Crystal, Functional, Remark, Result
F-43m ZnS(100) on Cmc21 K2Se3(010), r²SCAN+rVV10 with HSE06 band edges, -, VBM of ZnS relative to K₂Se₃ -0.33 eV; CBM of ZnS relative to K₂Se₃ 1.59 eV
Y₂SiO₅(11-1) on a Sr₂Si(010) substrate, r²SCAN+rVV10 with HSE06 band edges, -, VBM of Y₂SiO₅ relative to Sr₂Si -5.08 eV; CBM of Y₂SiO₅ relative to Sr₂Si 0.68 eV
RbSmS₂(0001) on an ε-GaSe(0001) substrate, r²SCAN+rVV10 with HSE06 band edges, 4f levels left out, VBM of RbSmS₂ relative to GaSe 1.24 eV; CBM of RbSmS₂ relative to GaSe 2.55 eV
R-3m RbSmSe2(11-20) on P-1 In4Sn3O12(001), r²SCAN+rVV10 with HSE06 band edges, 4f levels left out, VBM of RbSmSe₂ relative to In₄Sn₃O₁₂ 2.64 eV; CBM of RbSmSe₂ relative to In₄Sn₃O₁₂ 2.37 eV